Crystal, Space group, Functional, Remark, Pugh ratio (K/G), Longitudinal sound velocity [km s⁻¹], Shear sound velocity [km s⁻¹], Debye velocity [km s⁻¹], T_Debye [K], Amorphous limit of the lattice thermal conductivity [W/(m·K)]
Li8NbO6, P-1, r2SCAN, -, 1.56, 7.88, 4.63, 5.13, 744, 2.3
GaPd₆Sb, "P4/mmm, No. 123", r2SCAN, "metallic, and in good metals electrons carry most of the heat", 3.03, 4.69, 2.25, 2.53, 302, 0.83
Sn₂In₄Ba₃, "C2/m, No. 12", r2SCAN, "metallic, and in good metals electrons carry most of the heat", 1.44, 3.32, 2.00, 2.21, 200, 0.38
In₃Pd₂Sr₂, "C2/m, No. 12", r2SCAN, "metallic, and in good metals electrons carry most of the heat", 2.20, 3.59, 1.91, 2.14, 217, 0.48